Computed values

Task: estimate the r2SCAN result for GaZn$_{8}$Pt$_{6}$ (R$\bar{3}$).
Answer: real part of the dielectric function at 633 nm -8.3 and imaginary permittivity ε″ at 633 nm 9.3